Calculated properties

| formula | symmetry | case | method | formation energy [eV] |
|---|---|---|---|---|
| MgScGa | P6_3/mmc | neutral Ga_Sc, 36-atom cell, from the pure elements | PET-OMat-S (machine-learned potential) | 1.43 |